crystal & system & theory & remark & result \\
\hline
the reaction MoI4(g) + 4 SiH(CH3)3(g) → Mo(s) + 4 SiI(CH3)3(g) + 2 H2(g) & - & RPBE//rev-vdW-DF2 & this method missed its lab check, putting depositions too far uphill & electronic reaction energy -1.98 eV; reaction free energy with each gas at 1 bar (200 °C) -2.32 eV; reaction free energy with each gas at 1 bar (300 °C) -2.38 eV; reaction free energy with each gas at 1 bar (400 °C) -2.45 eV \\
amorphous phase of InGaZnO$_4$ (270 K/ps quench) & O atom (bonded to 1 In, 1 Ga and 1 Zn; to 2 In, 1 Ga and 1 Zn without the defect; 2.36 Å from the defect) at an O vacancy holding two H (charge +2; as one H on metal and a hydroxyl; the missing O was bonded to 2 Ga and 1 Zn; nearest metals Ga at 1.8 Å, Zn at 1.9 Å, Ga at 2.4 Å, In at 2.8 Å and Zn at 3.6 Å) & DFT-r2SCAN & not checked against measurements; a learned potential made the glass; includes a lasting rearrangement of the glass; without the cell's charged background, about 0.2 eV higher per unit of positive charge; with the core hole its sign may differ & initial-state O 1s binding-energy shift (relative to its element's mean in the defect-free film) 0.51 eV; initial-state O 1s binding-energy shift (relative to the same atom without the defect) -0.20 eV \\
2×1-reconstructed (100) face of germanium with one hydrogen atom chemisorbed on every dimer atom & band of the skeletal bend at Mo bonded to Cl, Ge and two O (one mode per cell) at the reacting site after the step Ge-H* + MoO2Cl2 → Ge-MoO2Cl* + HCl, 1.3 nm² cell & DFT-PBEsol & the product may have lower forms & harmonic wavenumber 324 cm-1 \\
hydroxylated (-111) surface of monoclinic ZrO$_2$ with 4.5 bridging OH groups per nm² & N atom (bonded to 2 C and Si, and to Zr of the surface; one of 2 alike) of intact adsorbed SiMe2(NMe2)2, coverage 0.75 per nm² & r²SCAN ΔSCF on r²SCAN+rVV10 geometries & its lab check passed, but had no case like this; a bond of the surface opens & core-level N 1s binding energy (from the vacuum level of the adsorbate-free surface, calibrated to one measured line) 403.88 eV \\
amorphous SiO$_2$ with 4.1 OH groups per square nanometer & reaction O-H* + (O)2Zr(NMe2)2* → (O)3Zr(NMe2)* + HNMe2 (later ligand exchange; following O-H* + Zr(NMe2)4 → O-Zr(NMe2)3* + HNMe2 and then O-H* + O-Zr(NMe2)3* → (O)2Zr(NMe2)2* + HNMe2; the grafted Zr is bonded to two O of the surface), 1.45 nm² cell & r²SCAN+rVV10 & not checked against measurements; may be largely strain; one patch of a glass that a learned potential made & reaction energy (to the separated products) 0.16 eV; reaction energy (to the adsorbed products, before desorption) -0.89 eV; desorption energy of the gaseous product 1.05 eV \\
the gas-phase reaction SiHBr3 → SiBr2 + HBr & - & ωB97M(2)//PBE0-D3(BJ) & the same calculation in ωB97M-V missed its lab check on main-group barriers & activation enthalpy at 298 K (one step) 264.4 kJ/mol \\
bare α-Al2O3(0001) & Ti atom (bonded to 4 O, and to 3 O of the surface) of intact adsorbed Ti(OiPr)4, coverage 0.73 per nm² & HSE06 ΔSCF on r²SCAN+rVV10 geometries & not checked against measurements; less sure, as electrons probably drifted into a level that the hole pulls down; less sure for a transition metal in a compound & core-level Ti 2p3/2 binding-energy shift (relative to Ti bonded to 4 O in gaseous Ti(OiPr)4) 1.31 eV \\
NH$_2$- and NH-covered beta-phase Si$_3$N$_4$(0001) (6.0 and 6.0 per nm², respectively) & surface N atom (bonded to 2 H and Si, and to Hf of the adsorbate; donating an H bond to N; 0.1 Å above the adsorbate-free surface's top heavy atom; one of 3 alike) beside the adsorbed product of the step N-H* + Hf(OMe)4 → N-Hf(OMe)3* + MeOH, coverage 0.67 per nm² & r²SCAN on r²SCAN+rVV10 geometries & the product may have lower forms & Bader charge of N (ground state) -1.65 e; Bader charge of N (with the core hole, counting its charge) -1.44 e; range of the initial-state N 1s shifts over the like atoms (highest less lowest) 0.24 eV \\